| crystal | system | functional | remark | net Sc gain per ALD cycle at a substrate temperature of 100 °C [atoms/nm²] |
|---|---|---|---|---|
| thermal ALD of ScSi on Sc/Si-terminated ScSi(010) (axes c < a < b) from ScCp2Cl, then Si2Cl6, then H2 | doses: 10 Pa for 2 s then 100 Pa for 10 s then 100 Pa for 10 s, with 5 s purges | a mean-field microkinetic model on optB88-vdW//rev-vdW-DF2 (worse than guessing on published processes) | this model missed its lab check; the model has no silicide that is richer in Si; the model has no sink for the precursor's carbon, so any that stays limits growth; some by-products' volatility is assumed; saturation is unsure, as dense layers rebuild the surface; no growth of ScSi, with solid ScCl3 favoured; that may be false, as this functional puts deposition too far uphill | 0.00 |